DFT results

According to TASK, a neutral fluorine vacancy (site 2 of 2) in monoclinic InRhF6 (C2/m) (supercell size: 32 atoms) has a M_tot per cell of 1 μB and a largest single-site spin moment (m_max) of 0.832 μB. According to DFT-LDA, M-type YTaO4(110) (4.7 Å thick) has a conduction band minimum below the vacuum level of 2.27 eV. At the r²SCAN+rVV10 level, tetragonal LaCoGe3(100) (I4mm) (8.6 Å thick) shows a DOS within ~0.2 eV of E_F of 0.558 states/eV per atom. According to r2SCAN meta-GGA, nickel-site gold (next to 4 Co, 2 Fe, 2 Mn and 4 Ni) in tetragonal MnFeCo2Ni4 (P-4m2) (1 of 16 replaced) has a substitutional energy of 0.47 eV. At the DFT (PBEsol) level, a neutral nitrogen vacancy (site 2 of 8) in monoclinic YInAl6N8 (Pm) (32-atom host supercell, chemical potentials taken from the elemental phases) shows an E_form of 5.13 eV. At the DFT (PBEsol) level, the (10-10) surface of Nb4V2Mo3 (P-3m1) (7.8 Å film) shows a vacuum work function of 3.92 eV. According to DFT (PBEsol), BaCaCuAl (R3m) has a DOS within ~0.4 eV of E_F of 0.924 states/eV per atom. According to TASK, a neutral As vacancy (8-fold site) in CsMg4As3 (P4/mmm) (32-atom cell) (remark: doubtful) has a M_tot per cell of 1.004 μB.